Simulation summary

Crystal	Symmetry	Case	Method	Remark	Result
MnFe3Co4Ni8	Pmm2	Al dopant on a Ni site (site 6 of 8), 12.5% Al doping	TM	doubtful	density of states N(E) averaged over approximately EF ± 0.4 eV 0.886 states/eV per atom; near-EF spin polarization -45.45 %; net spin magnetisation per cell 12.83 μ_B; maximum atom-resolved spin moment 3.274 μ_B
ordered Ge0.7Si0.3	Cm	neutral Ge-site vacancy (site 2 of 7), 30-atom supercell, Si-rich conditions	DFT (LDA)	doubtful: it includes the strain energy of another functional's geometry	formation enthalpy 2.93 eV
CrB-type ScGa	-	(100) face, slab thickness = 15.8 Å	DFT (LDA)	doubtful: it includes the strain energy of another functional's geometry	surface energy σ 1.68 J m-2
LuH2O2Cl	Pnma	N dopant on an O site (site 1 of 2), 1/16 substitution	hybrid DFT (HSE06)	-	computed widest band gap in the vicinity of the Fermi level 3.311 eV; computed ε(lowest unoccupied) − ε(highest occupied) 2.493 eV; net spin magnetisation per cell 1 μ_B
Cd2STe	I-42d	-	mBJ	-	orientationally averaged effective hole mass (harmonic average) 0.459 m_e
Ti2MoWGe4Si4	C222	-	vdW-DF3-opt2	-	formation energy per atom -0.30 eV/atom
NbCo2Al3	P4/mmm	(110) face, slab thickness = 4.0 Å	hybrid DFT (HSE06)	-	computed E_gap 0.00 eV
Pb4SnS3Se2	Cm	-	hybrid DFT (HSE06)	-	shortest nearest-neighbor distance 2.682 angstrom
TaNb2Ge2	P4/mbm	As dopant on a Ge site, 1/12 substitution	hybrid DFT (HSE06)	-	ΔE_sub 0.19 eV
Ta4Ru3RhGa2Al2	Imm2	-	DFT-PBEsol	doubtful: it relaxed to a cell whose proportions differ from the given one's by over 8%	formation energy per atom -0.42 eV/atom
LaPd4In2	I4/mmm	-	DFT (r2SCAN)	-	lattice parameter a 6.857 angstrom; lattice parameter c 5.756 angstrom; density ρ 9.746 g/cm^3; mean distance to the closest neighbouring atom 2.809 angstrom; average nearest-neighbor distance around In (CN = 10) 2.862 angstrom
Ni2AgCu5	Pmm2	(110) face, slab thickness = 6.2 Å	DFT (r2SCAN)	-	mean distance to the closest neighbouring atom 2.486 angstrom; vertical distance between the film's topmost and bottommost nuclei 4.577 angstrom; shortest nearest-neighbor distance 2.434 angstrom
In7P2Sb5	Cm	neutral P-site vacancy (site 2 of 2), 42-atom simulation cell	MS1	-	computed ε(lowest unoccupied) − ε(highest occupied) 0.000 eV
Ta4IrCo	P4/mcc	(101) face, slab thickness = 9.8 Å	PET-OMat-S (machine-learned potential)	-	surface energy σ 2.46 J m-2
LaCu2	I41/amd	(110) face, slab thickness = 12.7 Å	hybrid DFT (HSE06)	-	density of states N(E) averaged over approximately EF ± 0.2 eV 0.561 states/eV per atom
niobium nitride	P-62m	Ti dopant on a Nb site (3-fold site), 1/18 substitution	OFR2	doubtful: it includes the strain energy of another functional's geometry	ΔE_sub -0.89 eV
K2Ag2ZrS4	C2	neutral S-site vacancy, 36-atom host supercell, chemical potentials taken from the elemental phases	DFT-PBEsol	-	formation enthalpy 2.99 eV
BaMgZn2Ga2	P-3m1	-	DFT-PBEsol	-	formation energy per atom -0.31 eV/atom
Mg3YZn3	P63/m	neutral Y vacancy, 28-atom cell, from the pure elements	DFT-PBEsol	-	formation enthalpy 2.14 eV
Hf3Zr3FeSn2	P-62m	-	hybrid DFT (HSE06)	-	average volume per atom 21.0 A^3/atom
MoWS3	Pm	-	SOGGA11	-	average volume per atom 16.1 A^3/atom
Ga3Al5P4As4	R3m	neutral As-site vacancy (next to 1 Al and 3 Ga), 48-atom host supercell, chemical potentials taken from the elemental phases	hybrid DFT (HSE06)	doubtful: it includes the strain energy of another functional's geometry	formation enthalpy 3.77 eV
In2GaP3	Cm	-	PET-OMat-S (machine-learned potential)	-	bulk elastic modulus 62 GPa
CsCaSbCl6	P312	neutral O interstitial, 27-atom cell, from the pure elements	AM05	-	formation enthalpy 0.48 eV